Experiment gives Sb2Se3 (Pnma) an electron affinity of 4.15 eV. According to r2SCAN+rVV10, a sheet of rhombohedral Sb2Se3 (3 monolayers) has a CBM depth below vacuum of 4.9 eV.
At the DFT (LDA) level, the (001) surface of B1 YN (slab thickness = 4.9 Å) shows a CBM depth below vacuum of 2.7 eV.